Calculated properties

formula & space group & case & theory & remark & result & measured \\
\hline
CsIF2 & P63/mmc & - & HSE06 & doubtful: two programs disagree under PBEsol & lattice constant c 12.88 angstrom & - \\
ZrMn2Pd9 & P4/mmm & -1.2% uniaxial strain along [100] & PBEsol & - & lattice constant c 11.68 angstrom; crystal density 10.89 g cm⁻³; average distance from each atom to its closest neighbor 2.721 angstrom; smallest first-neighbour distance of palladium 2.692 angstrom; maximum first-shell bond length around palladium 2.804 angstrom; average transverse strain 0.473 % & - \\
Mg5SSeTe3 & No. 160 & -2.4% axial strain in the [1-100] direction & HSE06 & - & lattice constant c 54.13 angstrom; crystal density 3.468 g cm⁻³; average distance from each atom to its closest neighbor 2.613 angstrom; smallest first-neighbour distance of sulfur 2.440 angstrom; maximum first-shell bond length around sulfur 2.597 angstrom; average transverse strain 0.786 % & - \\
Co8Cr & No. 139 & +1.6% axial strain in the [100] direction & PBEsol & doubtful & lattice constant c 3.437 angstrom; crystal density 9.177 g cm⁻³; average distance from each atom to its closest neighbor 2.452 angstrom; smallest first-neighbour distance of cobalt 2.450 angstrom; maximum first-shell bond length around cobalt 2.494 angstrom; average transverse strain -0.402 % & - \\
palladium silicide & No. 189 & under biaxial strain of +2% in the (10-10) plane & r²SCAN & - & lattice constant c 3.571 angstrom; crystal density 9.334 g cm⁻³; average distance from each atom to its closest neighbor 2.448 angstrom; smallest first-neighbour distance of silicon 2.389 angstrom; maximum first-shell bond length around silicon 2.794 angstrom; out-of-plane strain normal to (10-10) -2.648 % & unstrained Pd2Si (C22 type, P-62m): a = 6.49, c = 3.45 Å; unstrained Pd2Si (P-62m): density = 9.59 g/cm³ \\
Ga2Au2Pd3 & No. 12 & -1% axial strain in the [001] direction & r²SCAN & - & lattice constant c 7.287 angstrom & - \\
IGZO & No. 160 & under biaxial strain of +0.5% in the (10-10) plane & HSE06 & - & lattice constant c 25.98 angstrom; crystal density 6.325 g cm⁻³; average distance from each atom to its closest neighbor 1.990 angstrom; smallest first-neighbour distance of oxygen 1.911 angstrom; maximum first-shell bond length around oxygen 2.197 angstrom; out-of-plane strain normal to (10-10) -0.511 % & InGaZnO4 (amorphous): density = 5.9 g/cm³ (film, X-ray reflectivity) \\
Al11InO17 & No. 194 & under biaxial strain of +2% in the (10-10) plane & r²SCAN & - & lattice constant c 23.31 angstrom; crystal density 3.560 g cm⁻³; average distance from each atom to its closest neighbor 1.841 angstrom; smallest first-neighbour distance of aluminum 1.744 angstrom; maximum first-shell bond length around aluminum 2.084 angstrom; out-of-plane strain normal to (10-10) -1.138 % & unstrained Al11InO17 (beta alumina, P63/mmc): a = 5.599, c = 22.9 Å (ideal formula; beta alumina normally has excess cation) \\